Calculated properties

Ca₂PdZn₂P₃ (P6₃/mmc, #194) by DFT (r2SCAN) → width of the hyperbolic region 0.41 eV, mean interband ε″ (800–2500 nm) 3.8